Relaxed structures from a DFT study of the recoil ejection of N from the surface of TiN(111), with a full layer of O in the places of the next N

They can include metastable forms, forms that only their symmetry keeps from distorting, and reference structures, such as a clean host or a free molecule. Many lattices were held, and may come from another functional. Learned potentials proposed many of the starting structures, and made any amorphous part.

A slab (36 N, 24 O and 48 Ti atoms), relaxed in r2SCAN with the first 48 atoms held:
108
Lattice="10.3475 0 0 -5.1737 8.9612 0 0 0 23.2" pbc="T T F"
O 1.725 0 2
O 6.898 0 2
O -0.862 1.494 2
O 4.311 1.494 2
O 1.725 2.987 2
O 6.898 2.987 2
O -0.862 4.481 2
O 4.311 4.481 2
O -3.449 5.974 2
O 1.725 5.974 2
O -0.862 7.468 2
O 4.311 7.468 2
Ti 3.449 0 2.95
Ti 8.623 0 2.95
Ti 0.862 1.494 2.95
Ti 6.036 1.494 2.95
Ti -1.725 2.987 2.95
Ti 3.449 2.987 2.95
Ti 0.862 4.481 2.95
Ti 6.036 4.481 2.95
Ti -1.725 5.974 2.95
Ti 3.449 5.974 2.95
Ti -4.311 7.468 2.95
Ti 0.862 7.468 2.95
N 0 0 4.17
N 5.174 0 4.17
N 2.587 1.494 4.17
N 7.761 1.494 4.17
N 0 2.987 4.17
N 5.174 2.987 4.17
N -2.587 4.481 4.17
N 2.587 4.481 4.17
N 0 5.974 4.17
N 5.174 5.974 4.17
N -2.587 7.468 4.17
N 2.587 7.468 4.17
Ti 1.725 0 5.389
Ti 6.898 0 5.389
Ti -0.862 1.494 5.389
Ti 4.311 1.494 5.389
Ti 1.725 2.987 5.389
Ti 6.898 2.987 5.389
Ti -0.862 4.481 5.389
Ti 4.311 4.481 5.389
Ti -3.449 5.974 5.389
Ti 1.725 5.974 5.389
Ti -0.862 7.468 5.389
Ti 4.311 7.468 5.389
N 3.449 0 6.621
N 8.623 0 6.621
N 0.863 1.494 6.621
N 6.036 1.494 6.621
N -1.724 2.988 6.621
N 3.449 2.987 6.621
N 0.863 4.481 6.621
N 6.036 4.481 6.621
N -1.724 5.975 6.621
N 3.45 5.974 6.621
N -4.311 7.468 6.621
N 0.863 7.468 6.621
Ti 0 0 7.839
Ti 5.173 0 7.839
Ti 2.587 1.493 7.839
Ti 7.76 1.493 7.839
Ti 0 2.987 7.839
Ti 5.174 2.987 7.839
Ti -2.587 4.48 7.839
Ti 2.587 4.48 7.839
Ti 0 5.974 7.839
Ti 5.174 5.974 7.839
Ti -2.587 7.467 7.839
Ti 2.587 7.467 7.839
N 1.725 0 9.087
N 6.898 0 9.087
N -0.862 1.494 9.087
N 4.312 1.493 9.087
N 1.725 2.987 9.087
N 6.898 2.987 9.087
N -0.862 4.481 9.087
N 4.312 4.481 9.087
N -3.449 5.974 9.087
N 1.725 5.974 9.087
N -0.862 7.468 9.087
N 4.311 7.468 9.087
Ti 3.455 0.01 10.335
Ti 8.629 0.01 10.336
Ti 0.868 1.503 10.335
Ti 6.042 1.504 10.336
Ti -1.719 2.997 10.336
Ti 3.455 2.997 10.335
Ti 0.868 4.49 10.335
Ti 6.042 4.491 10.335
Ti -1.719 5.984 10.335
Ti 3.455 5.984 10.336
Ti -4.306 7.477 10.335
Ti 0.868 7.478 10.336
O 2.585 1.49 11.268
O 7.758 1.49 11.268
O -0.002 2.983 11.268
O 5.172 2.983 11.268
O 2.585 4.477 11.268
O 7.758 4.477 11.268
O -0.002 5.971 11.268
O 5.171 5.97 11.268
O -2.589 7.464 11.268
O 2.585 7.464 11.268
O -0.002 8.957 11.268
O 5.171 8.957 11.268
